Computed values

| Crystal | Space group | System | Theory | Calculated largest energy gap near the Fermi level [eV] | Calculated electronic gap between occupied and empty levels [eV] |
|---|---|---|---|---|---|
| Zn$_4$Cd$_2$MgO$_7$ | No. 8 | neutral O self-interstitial, supercell size: 42 atoms | hybrid DFT (HSE06) | 2.457 | 2.457 |